Simulation summary

Within r2SCAN+rVV10, the removal of one surface atom as H2O(g) on hydroxylated anatase TiO₂(001) with 4.7 × 10¹⁴ terminal OH cm⁻² and 1.6 × 10¹⁴ adsorbed HCl cm⁻² (surface unit cell of 1.28 nm²) (remark: not checked against measurements; an upper bound) is found to have an E_removal (easiest site found, any ligands from the surface) of 0.95 eV.
The removal of one surface atom as H2O(g) on restructured amorphous Al₂O₃ surface bearing OH groups following uptake of 1.8 HCl per nm² (surface unit cell of 1.11 nm²) was studied in HSE06//r2SCAN+rVV10 (remark: not checked against measurements; a rebuilt layer, which a real surface needn't reach; an upper bound; one patch of a glass that a learned potential made), where its E_removal (easiest site found, any ligands from the surface) equals 0.77 eV.